Simulation summary

1. rhombohedral Al6 Au1 Ge4 Y2 (R-3m): DFT-r2SCAN single-crystal elastic constant C11 155 GPa, single-crystal elastic constant C12 59.8 GPa, single-crystal elastic constant C13 50.1 GPa, single-crystal elastic constant C33 153 GPa, single-crystal elastic constant C44 55.1 GPa, single-crystal elastic constant C14 12.6 GPa
2. monoclinic O9 P2 Sr2 Ti1 (Cc): DFT-r2SCAN single-crystal elastic constant C46 0.6 GPa
3. triclinic ordered Ba<sub>2</sub>GeTe<sub>2.5</sub>Se<sub>1.5</sub> (P1): r²SCAN+rVV10 single-crystal elastic constant C24 -11.8 GPa, single-crystal elastic constant C25 0.2 GPa, single-crystal elastic constant C26 0.8 GPa, single-crystal elastic constant C34 8.1 GPa, single-crystal elastic constant C35 0.5 GPa, single-crystal elastic constant C36 0.6 GPa
4. rhombohedral B1 Mg2 (R3m): DFT-r2SCAN single-crystal elastic constant C11 189 GPa, single-crystal elastic constant C12 35.7 GPa, single-crystal elastic constant C13 18.2 GPa, single-crystal elastic constant C33 114 GPa, single-crystal elastic constant C44 19.7 GPa, single-crystal elastic constant C14 3.8 GPa